Formula  System  Functional  Remark  Result
SiH2CH3 adsorbed on Si-terminated tetragonal WSi2(112) precovered with 4.0 N(CH3)2 per nm²  1.24 nm² cell  optB88-vdW//rev-vdW-DF2  the same calculation in rev-vdW-DF2 missed its lab check on clean surfaces  ΔEf (vs. CH4(g), SiH4(g), H2(g)) -0.22 eV
elementary step HCOOH* → CHOH* + O* on EtCp-covered Ir(211) (1.6 EtCp nm⁻²)  slab cell with a surface area of 1.82 nm²  optB88-vdW//rev-vdW-DF2  the same calculation in rev-vdW-DF2 missed its lab check on clean surfaces' barriers; the clean surface's cell may differ in width  transition-state destabilisation relative to the clean surface, both energies referenced to the gas (positive = less stable) 0.00 eV
the reaction CF3CCHC(CF3)O* → CF3CCHC(CF2)O* + F* on Al/Cu-terminated θ-CuAl2(101)  -  rev-vdW-DF2  not checked against measurements  ΔEr (each adsorbed species calculated separately) -1.30 eV
reaction Mo((CH3)3CN)2Cl2* → Mo((CH3)3CN)2Cl* + Cl* on Mo(110) precovered with 5.7 CH3 per nm²  slab cell with a surface area of 1.75 nm²  RPBE//rev-vdW-DF2  a ligand has nearly left the adsorbed molecule; the saddle has no imaginary mode on a rigid slab; the reactant is unbound in this method, so this means little  forward barrier Ea,fwd, referenced to the adsorbed reactant 0.25 eV